[optPBE-vdW] GeI₂ (germanium diiodide) (R3̄m), tellurium dopant on an iodine site (site 2 of 3), 16.7% Te-doped (remark: doubtful): net spin magnetic moment per cell = 0.277 Bohr magnetons, largest on-site spin moment = 0.065 Bohr magnetons